Calculations on In2Ga2As3Sb [Amm2] with PBEsol yield a formation energy of -0.18 eV per atom.